Calculated properties

Calculations on ScPdSn in F-43m with GGA-PBEsol yield a calculated density of 7.10 g/cm³ and an electronic density of states at the Fermi level N(EF) of 0.99 per eV per atom.
Calculations on AlMoNb2Zr2 in C2/m with r²SCAN yield a calculated density of 7.15 g/cm³, a formation energy ΔEcp relative to the most competing phases of 67 meV/atom, a cohesive energy Ec of 5.76 eV/atom and an electronic density of states at the Fermi level N(EF) of 1.09 per eV per atom.
With r²SCAN, we obtain for SnGa5La3O14 in P321 a calculated density of 6.00 g/cm³, a formation energy ΔEcp relative to the most competing phases of -3 meV/atom and a cohesive energy Ec of 5.65 eV/atom.
With r²SCAN, we obtain for SrPF7 in P42_12 a calculated density of 3.59 g/cm³, a formation energy ΔEcp relative to the most competing phases of 29 meV/atom and a cohesive energy Ec of 4.56 eV/atom.
With r2SCAN+D4, we obtain for Ta2OTe4Br10 in P-1 a calculated density of 5.16 g/cm³ and a formation energy ΔEcp relative to the most competing phases of 2 meV/atom.
Calculations on GaAuBaH4 in P6_3mc with r²SCAN yield a calculated density of 6.26 g/cm³, a formation energy ΔEcp relative to the most competing phases of 87 meV/atom and a cohesive energy Ec of 2.81 eV/atom.
With r²SCAN, we obtain for PbCs2F6 in Fm-3m a calculated density of 4.94 g/cm³, a formation energy ΔEcp relative to the most competing phases of 30 meV/atom and a cohesive energy Ec of 3.68 eV/atom.
With r2SCAN+U, we obtain for VFePb2O6 in Amm2 a calculated density of 8.05 g/cm³.
With r²SCAN, we obtain for TlMg2 in P-62m a calculated density of 6.08 g/cm³, a formation energy ΔEcp relative to the most competing phases of -5 meV/atom, a cohesive energy Ec of 1.90 eV/atom and an electronic density of states at the Fermi level N(EF) of 0.34 per eV per atom. When TlMg2 (Fe2P type, P-62m) is measured, the density is 6.05 g/cm³ (powder, X-ray density).
Calculations on BeZnSi2O6 in R-3 with r2SCAN+rVV10 yield a calculated density of 2.87 g/cm³, a formation energy ΔEcp relative to the most competing phases of 173 meV/atom and a cohesive energy Ec of 5.84 eV/atom.
With r²SCAN, we obtain for Ca3PbS in Pm-3m a calculated density of 3.97 g/cm³, a formation energy ΔEcp relative to the most competing phases of 142 meV/atom and a cohesive energy Ec of 3.68 eV/atom.
With r²SCAN, we obtain for Ga4PtPd in P4/mmm a calculated density of 9.26 g/cm³, a formation energy ΔEcp relative to the most competing phases of 13 meV/atom, a cohesive energy Ec of 4.05 eV/atom and an electronic density of states at the Fermi level N(EF) of 0.35 per eV per atom.